Simulation summary

According to HSE06, Ir(Al) in AlN (charge -2, spin 1, about C3v symmetry, nucleus: N with 4 Al at 1.87 to 1.92 Å, 3.44 Å from the atom with the most spin, mean of 6 alike) has a principal ¹⁴N hyperfine value (smallest in size) of 0.52 MHz, a principal ¹⁴N hyperfine value (middle in size) of 0.55 MHz, a principal ¹⁴N hyperfine value (largest in size) of 1.38 MHz and a core-polarization part of the isotropic ¹⁴N hyperfine coupling of -0.15 MHz.